DFT results

| Formula | Theory | Remark | Formation energy w.r.t. SiH₄(g) + H₂(g) [eV] |
|---|---|---|---|
| SiH₃ on the (101̄1) surface of ruthenium | RPBE//rev-vdW-DF2 | the same calculation in rev-vdW-DF2 missed its lab check; some starts fell apart, so it may be short-lived | -1.98 |